Simulation summary

Calculations on monoclinic ordered La2In0.5Ga0.5 (C2/m) with r²SCAN yield an incompressibility of 38 GPa.

With r2SCAN+rVV10, we obtain for orthorhombic AlBa2Sb2 (Ibam) an incompressibility of 34 GPa.

With r²SCAN, we obtain for hexagonal AlIrMg2 (P63/mmc) an incompressibility of 103 GPa.

With r2SCAN+U, we obtain for Ba6Mn5O16 (Cmce) an incompressibility of 100 GPa.